compound	symmetry	case	method	remark	result
InMgRhZr(110) surface	F-43m	9.3 Å film	HSE06	doubtful: it includes the strain energy of another functional's geometry	surface energy 1.5 J/m^2
AgAu2SrZn2	P-3m1	-	PBEsol	-	E_form -0.4 eV/atom
Li2BaCaP2	P-3m1	Sr substituting for Ba, 1 in 4	LDA	doubtful: it includes the strain energy of another functional's geometry	substitution energy E_sub -0.1 eV
CuAlSTe	Cc	(010) surface, 15.9 Å film	PBEsol	-	conduction band minimum below the vacuum level 4.4 eV